Simulation summary

DFT-HSE06 gives Al on the Si site (AlSi) in zinc-blende Ge0.5Si0.5 (ordered model, charge -1) a separation between the aluminum atom and each of its 4 nearest germanium atoms of 2.44 Å and a k_stretch(Al–Ge) for the 4 nearest Ge atoms of 7.6 eV/Å².